First-principles data

* cubic perovskite potassium tin triiodide [Pm-3m]: r²SCAN calculated min. direct gap 0.448 eV
* H-lanthanum orthoborate, -1% uniaxial deformation along [001]: mBJ calculated min. direct gap 4.358 eV
* CuPt-ordered GaP0.5As0.5: GGA-PBE calculated min. direct gap 0.638 eV [expt.: GaP0.5As0.5 (alloy, F-43m): smallest direct gap = 2.04 eV (polycrystal, 1e+17 carriers per cm³, 300 K, electroreflectance)]
* MoW3S6Se2 [Cm], -1.6% uniaxial deformation along [001]: r²SCAN calculated min. direct gap 1.480 eV
* ordered In0.75Ga0.25S [I422], at 0.5 GPa: HSE06@PBE calculated min. direct gap 0.677 eV
* SrCrO4 (strontium chromate(VI)) [I41/amd], at the lattice parameters of CaCrO4: GGA-PBEsol calculated min. direct gap 2.337 eV
* CuAu-ordered Ga0.5Al0.5N: B3LYP calculated min. direct gap 4.377 eV
* ordered Cd0.5Hg0.5S [P3m1], -1% uniaxial deformation along [0001]: GGA-PBEsol calculated min. direct gap 0.176 eV